With PBE0-D3(BJ) on r2SCAN+rVV10 geometries, we obtain for the reaction Si-N + HF → Si-F + H-N of one molecule with one Si-N bond in Si₄O₅N₂ glass (one representative scissile bond of 1.71 Å making angles of 113° and 119° at N, first shells: 1 O and 3 N around the attacked Si, 3 Si around the leaving N) (remark: the same calculation in r2SCAN+rVV10 missed its lab check on reaction energies; a learned potential made the glass; the attacked bond doesn't fully break) an E(product) − E(empty glass) − E(free molecule) of 0.42 eV.
Calculations on the reaction CHOH* → COH* + H* on Al-terminated γ-TiAl(110) with r2SCAN+rVV10//rev-vdW-DF2 (remark: not checked against measurements; the slab's lower magnetic state isn't used) yield a ΔE_r (each adsorbed species calculated separately) of -0.62 eV.